Al3As2Sb (P3m1, no. 156); HSE06@PBE; calculated lowest direct band-gap energy E_dir 1.238 eV
Ag3Au, (0001)-oriented film, ~9 Å thick, outermost Ag replaced by Mg; DFT-PBEsol (remark: doubtful); average DOS within approximately ±0.2 eV of the Fermi level 0.281 states/eV per atom
AsMn2PS6 (Cm, no. 8); DFT (LDA); largest on-site spin moment 3.340 μB
GaS, sheet; PBE+D3(BJ); electron affinity (EA) 3.7 eV
PtPdSi2 (Pmn21), (010) surface, 5.5 Å film; DFT-PBEsol; surface formation energy 1.8 J m-2
CuGa2 (Fm-3m, no. 225); rSCAN; average DOS within approximately ±0.2 eV of the Fermi level 0.292 states/eV per atom; avg. Fermi velocity v_F 12.97 10⁵ m/s
Bi2S5Sb6SeTe6 (Pm, no. 6); r2SCAN+D4; harmonic mean of the directional hole effective masses 0.291 mₑ
CoCu (C2/m, no. 12), (1 0 0) slab, t_film = 12.3 Å; MEAM (force field); surface formation energy 1.4 J m-2
AlHOS, 2D form; DFT-PBEsol; ionization potential 5.7 eV
ordered Sn0.5Ge0.5O (P4/nmm, no. 129), neutral missing O atom (VO) (next to 4 Ge), 32-atom supercell, referenced to the pure elements; DFT (LDA) (remark: doubtful: it includes the strain energy of another functional's geometry); E_form 4.5 eV
AsGa5NP3 (Imm2, no. 44), (1 0 0) slab, t_film = 5.6 Å; r2SCAN+D4; surface formation energy 1.1 J m-2
AlIn5N6 (P31m, no. 157), (10-10) slab, t_film = 15.8 Å; DFT-PBE; ionization potential 5.3 eV
GeSiTi (Fdd2, no. 43); MS2; average DOS within approximately ±0.2 eV of the Fermi level 0.345 states/eV per atom
CN2Ti3 (Cmmm, no. 65), (0 1 0) slab, t_film = 19.1 Å; DFT-PBEsol; E_vac − E_F 3.5 eV
ordered Sn0.375Si0.125Ge0.5 (Fmm2, no. 42); SevenNet-l3i5 (machine-learned potential); mixing enthalpy with respect to Pmma SnGe and Pmma SiGe 25.61 meV/atom
BeO4Te (I-4, no. 82), Au at the Be position (AuBe), 1/5 substitution; hybrid DFT (HSE06) (remark: doubtful); calculated largest eigenvalue gap in the neighborhood of the Fermi level 1.929 eV
Heusler LiPd2Ge (Fm-3m), neutral Li vacancy, 32-atom cell; DFT (r2SCAN); avg. 1NN radial relaxation around the defect (+ outward, − inward) -0.043 angstrom; largest displacement of a host atom 0.043 angstrom
Br2Ni (R-3m, no. 166), 2D form, number of layers: 2; DFT (LDA); largest on-site spin moment 1.307 μB
Al3As3Ga2P2 (Imm2, no. 44); DFT (r2SCAN) (remark: doubtful); electron effective mass 0.38 mₑ
GeS2Se2Si, Sb at the Ge position (SbGe) in a sheet, 25% Sb doping; DFT-PBEsol (remark: doubtful: the k-mesh, or the interpolation on it, may be too coarse); E_vac − E_F 5.3 eV
CuFe (R-3m, no. 166), (11-20) slab, t_film = 4.9 Å; CHGNet 0.3.0 (machine-learned potential); surface formation energy 1.5 J m-2
Zr3Te2S (R32), (10-10) surface, 9.2 Å film; DFT-PBE; ⟨d_NN⟩ 2.711 angstrom; film thickness t from the outermost nuclear positions 8.315 angstrom; shortest interatomic distance d_min 2.484 angstrom
ZrTiPt2Si2 (Pmn21); PET-MAD-S 1.6+D3(BJ) (machine-learned potential); lowest zone-center optical phonon frequency (negative if imaginary) 75.72 cm⁻¹
SSeZr, neutral missing Zr atom (VZr) (next to 2 S and 4 Se) in a sheet, 36-site supercell; DFT-PBEsol; electron affinity (EA) 5.3 eV